Computed values

According to r2SCAN+rVV10 with HSE06 band edges, a Ca3Ti2O7(100) (Cmc21)/CaO2(001) (I4/mmm) stack has an E_v(Ca3Ti2O7) - E_v(CaO2) of 0.863 eV and an E_c(Ca3Ti2O7) - E_c(CaO2) of -0.215 eV.